{"formula": "H-covered Ge(110)", "case": "neutral Sn atom on Ge's site, 1.36 nm² cell", "xc": "r2SCAN+rVV10", "mean length of the Sn atom's bonds to the host (in the top atomic layer) [Å]": 2.60, "mean length of the Sn atom's bonds to the host (in the second atomic layer) [Å]": 2.60, "mean length of the Sn atom's bonds to the host (in the third atomic layer) [Å]": 2.58, "mean length of the Sn atom's bonds to the host (in the fourth atomic layer) [Å]": 2.58, "mean length of the Sn atom's bonds to the host (in the sixth atomic layer) [Å]": 2.58}
{"formula": "H/Si(110)", "case": "neutral Sn atom on Si's site, in-plane supercell area of 1.25 nm²", "xc": "r2SCAN+rVV10", "mean length of the Sn atom's bonds to the host (in the top atomic layer) [Å]": 2.55, "mean length of the Sn atom's bonds to the host (in the second atomic layer) [Å]": 2.55, "mean length of the Sn atom's bonds to the host (in the third atomic layer) [Å]": 2.54, "mean length of the Sn atom's bonds to the host (in the fourth atomic layer) [Å]": 2.53, "mean length of the Sn atom's bonds to the host (in the sixth atomic layer) [Å]": 2.53}